thermal ALD of PtSi on Si-terminated PtSi(011) (axes b < a < c) from Pt(acac)2, then SiCl4, then H2, doses: 10 Pa for 2 s then 100 Pa for 10 s then 100 Pa for 10 s, with 5 s purges, acac: acetylacetonate
functional: a mean-field microkinetic model on rev-vdW-DF2 (worse than guessing on published processes)
remark: this model missed its lab check; the model has no sink for the precursor's carbon, so any that stays limits growth; saturation is unsure, as dense layers rebuild the surface; self-limited growth, off the film's composition; not yet steady
net Pt gain per ALD cycle at a substrate temperature of 400 °C: 0.69 atoms/nm²
net Si gain per ALD cycle at a substrate temperature of 400 °C: 0.075 atoms/nm²